r2SCAN meta-GGA gives Na3HfV2S6 (C2/m, monoclinic) a mean Bader charge (Na) of 0.86 e, a mean Bader charge (Hf) of 2.26 e, a mean Bader charge (V) of 1.47 e and a mean Bader charge (S) of -1.30 e.

r2SCAN meta-GGA gives MnNi4Cu (P2_1/m, monoclinic) an electrons per atom (filled shells, Mn 3d) of 5.7, a band centre from the Fermi level (filled shells, Mn 3d) of -2.70 eV, an electrons per atom (filled shells, Ni 3d) of 8.8, a band centre from the Fermi level (filled shells, Ni 3d) of -2.04 eV, an electrons per atom (filled shells, Cu 3d) of 9.7 and a band centre from the Fermi level (filled shells, Cu 3d) of -3.20 eV.

r2SCAN+rVV10 gives K4Ac3NpS8 (R-3m, rhombohedral) a sizes of spin moments (with spin-orbit coupling, Np) of 3.57 μB and a net spin moment (with spin-orbit coupling) of 3.87 μB per formula unit.

r2SCAN meta-GGA predicts that YZr2Cu (Immm, orthorhombic) has a nearest neighbours (Zr–Cu) of 2.81 Å and a nearest neighbours (Y–Cu) of 2.99 Å.